Q: What does TASK on r2SCAN geometries give for 4H-SiC (P63mc) with Sb on 2.78% of the Si sites (1.3×10²¹ cm⁻³) (periodic array of neutral dopants, site beside 4 C (quasi-cubic), at the undoped r2SCAN lattice, site symmetry 3m, no spin-orbit coupling) (remark: the same calculation in HSE06 missed its lab check; another form is close in energy, and other methods may prefer it)?
A: The calculated doping-induced change in the separation of the host-like conduction and valence band edges is -0.082 eV.

Task: estimate the TASK on r2SCAN geometries result for heavily doped SiGe (F-43m) with 3.7% substitution of Si by Sb ([Sb] = 8.7×10²⁰ cm⁻³) (ordered alloy, neutral dopants in a periodic supercell, undoped r2SCAN lattice parameters, without SOC) (remark: the same calculation in HSE06 missed its lab check).
Answer: calculated doping-induced change in the separation of the host-like conduction and valence band edges -0.033 eV